Calculated properties

TlScSnF6 [P3, No. 143] by r2SCAN shifted to the HSE06 gap → E_onset (direct absorption, α = 1/μm) 5.78 eV, computed energy difference ΔE (absorption onset minus band gap) 0.14 eV, E_onset (direct absorption, α = 10/μm) 5.87 eV, α at 589 nm (direct transitions only) 0.00 per μm, ideal solar cell efficiency η (thickness L = 0.5 μm, direct absorption) 0.0 %